{"compound": "ScInSnF₆", "space_group": "P3", "system": "freestanding sheet, 1L", "method": "r2SCAN+rVV10", "remark": "doubtful", "cleavage energy [J/m2]": 0.28}
{"compound": "NbSn3S8", "space_group": "P2/m", "system": "sheet, 2 layers", "method": "r2SCAN+D3(BJ)", "cleavage energy [J/m2]": 0.31}
{"compound": "4H-PbI2", "space_group": "P63mc", "system": "sheet, 2 layers", "method": "r2SCAN+D3(BJ)", "cleavage energy [J/m2]": 0.17}
{"compound": "Sn₂InSbSe₅", "space_group": "Cmc2₁", "system": "freestanding sheet, 2 layers thick", "method": "r2SCAN+rVV10", "cleavage energy [J/m2]": 0.68}
{"compound": "tin sesquiselenide", "space_group": "P3̄m1", "system": "freestanding sheet, 1L", "method": "rVV10", "cleavage energy [J/m2]": 0.46}
{"compound": "MoSeTe", "space_group": "Pnnm", "system": "freestanding sheet, 3 layers thick", "method": "PET-MAD-S 1.6+D3(BJ) (machine-learned potential)", "cleavage energy [J/m2]": 0.51}
{"compound": "zirconium fluoride", "space_group": "Ccce", "system": "freestanding sheet, 2 layers thick", "method": "rVV10", "cleavage energy [J/m2]": 0.28}
{"compound": "cobalt dioxide", "space_group": "R3̄m", "system": "freestanding sheet, 1L", "method": "r2SCAN+D3(BJ)", "cleavage energy [J/m2]": 0.34}
{"compound": "ZrPtSe4", "space_group": "C2/m", "system": "sheet, 1 layer", "method": "PET-MAD-S 1.6+D3(BJ) (machine-learned potential)", "cleavage energy [J/m2]": 0.36}
{"compound": "TiVSn₂S₈", "space_group": "P2/m", "system": "freestanding sheet, 1L", "method": "rVV10", "cleavage energy [J/m2]": 0.40}
{"compound": "ZrBrCl", "space_group": "R3m", "system": "freestanding sheet, 3 layers thick", "method": "rVV10", "cleavage energy [J/m2]": 0.37}
{"compound": "RhPoAt", "space_group": "C2/m", "system": "sheet, 1 layer", "method": "rVV10", "cleavage energy [J/m2]": 0.46}
{"compound": "HfTe", "space_group": "P4/nmm", "system": "freestanding sheet, 3 layers thick", "method": "r2SCAN+D3(BJ)", "cleavage energy [J/m2]": 0.64}
{"compound": "TlAsS₂", "space_group": "P1̄", "system": "freestanding sheet, 2 layers thick", "method": "r2SCAN+rVV10", "cleavage energy [J/m2]": 0.42}
{"compound": "ZrSnS2Se2", "space_group": "Pmn21", "system": "sheet, 3 layers", "method": "PET-OMat-S+D3(BJ) (machine-learned potential)", "cleavage energy [J/m2]": 0.37}
{"compound": "Sc2S3", "space_group": "P-3m1", "system": "sheet, 1 layer", "method": "r2SCAN+D3(BJ)", "cleavage energy [J/m2]": 0.30}
{"compound": "Sn₃S₂Se₄", "space_group": "C2/m", "system": "freestanding sheet, 2 layers thick", "method": "SevenNet-0+D3(BJ) (machine-learned potential)", "cleavage energy [J/m2]": 0.32}
{"compound": "copper(III) fluoride", "space_group": "C2/m", "system": "freestanding sheet, 2 layers thick", "method": "r2SCAN+D4", "cleavage energy [J/m2]": 0.20}
{"compound": "cadmium(II) iodide", "space_group": "R3̄m", "system": "freestanding sheet, 2 layers thick", "method": "rVV10", "cleavage energy [J/m2]": 0.29}
{"compound": "LiCdI₃", "space_group": "C2/m", "system": "freestanding sheet, 1L", "method": "HSE06+D3", "cleavage energy [J/m2]": 0.14}
{"compound": "Mo₂Se₃Te", "space_group": "Pm", "system": "freestanding sheet, 2 layers thick", "method": "r2SCAN+D3(BJ)", "cleavage energy [J/m2]": 0.43}
{"compound": "Sb2SSe2", "space_group": "R3m", "system": "sheet, 2 layers", "method": "HSE06+D3", "cleavage energy [J/m2]": 0.25}
{"compound": "HfPtSe₂Te₂", "space_group": "Cm", "system": "freestanding sheet, 1L", "method": "rVV10", "cleavage energy [J/m2]": 0.43}
{"compound": "Zr₂TiS₆", "space_group": "C2/m", "system": "freestanding sheet, 2 layers thick", "method": "HSE06+D3", "cleavage energy [J/m2]": 0.27}
{"compound": "lead monoxide", "space_group": "P6₃mc", "system": "freestanding sheet, 4 layers thick", "method": "r2SCAN+rVV10", "cleavage energy [J/m2]": 0.33}
{"compound": "SbTeBr", "space_group": "P3m1", "system": "freestanding sheet, 5 layers thick", "method": "rVV10", "cleavage energy [J/m2]": 0.54}
{"compound": "rhombohedral arsenic tritelluride", "system": "freestanding sheet, 1L", "method": "HSE06+D3", "cleavage energy [J/m2]": 0.29}
{"compound": "Hf₃ZrS₂Se₆", "space_group": "Pm", "system": "freestanding sheet, 2 layers thick", "method": "HSE06+D3", "cleavage energy [J/m2]": 0.25}
{"compound": "Hf₃TiSe₈", "space_group": "R3̄m", "system": "freestanding sheet, 1L", "method": "r2SCAN+D3(BJ)", "cleavage energy [J/m2]": 0.32}
{"compound": "Hf₂SnSe₆", "space_group": "C2/m", "system": "freestanding sheet, 2 layers thick", "method": "r2SCAN+D3(BJ)", "cleavage energy [J/m2]": 0.33}
{"compound": "TiSbSe₄", "space_group": "C2/m", "system": "freestanding sheet, 1L", "method": "DFT-LDA", "cleavage energy [J/m2]": 0.25}
{"compound": "ZrSn₂S₆", "space_group": "P3̄1m", "system": "freestanding sheet, 2 layers thick", "method": "r2SCAN+D3(BJ)", "cleavage energy [J/m2]": 0.30}